DFT results

r2SCAN-D4//ωB97X-D3(BJ) gives the dissociation of gaseous HfO(OH)<sub>2</sub> into HfO(OH) and OH (remark: not checked against measurements) a bond dissociation energy D_0 of 5.03 eV.